Calculated properties

antipolar orthorhombic (Pbca) HfO2 with La on 6.25% of the cation sites and compensating vacancies on 1.56% of the O sites, with the dopants filling adjacent cation planes in turn, normal to the polar phase's c axis (stress-free, Hf30La2O63 cell) was studied in HSE06 on r2SCAN+rVV10 geometries (remark: not checked against measurements), where its total energy difference with respect to the polar Pca2_1 polymorph equals -11.7 meV per formula unit.
Within r2SCAN+rVV10, HfO$_2$:Fe (18.8 cat%) in the monoclinic P21/c phase with compensating V_O on 4.69% of sites (0 GPa, Hf$_{26}$Fe$_6$O$_{61}$ quasirandom supercell, single configuration) (remark: not checked against measurements) is found to have a total energy difference with respect to the polar Pca2_1 polymorph of -53.8 meV per formula unit.